## gaseous PtCl2(PMe3)⁺, doublet, cation of: dichloro(trimethylphosphine)platinum
ωB97X-D3(BJ) results
net Hirshfeld charge on the Pt atom: 0.44 e
least positive chlorine partial atomic charge (Hirshfeld): -0.09 e
most positive stockholder (Hirshfeld) charge of any Cl atom: -0.08 e
sum of Hirshfeld atomic charges over the trimethylphosphine ligand: 0.73 e
Hirshfeld spin population on the Pt atom: 0.56
min. Hirshfeld spin on one Cl atom: 0.21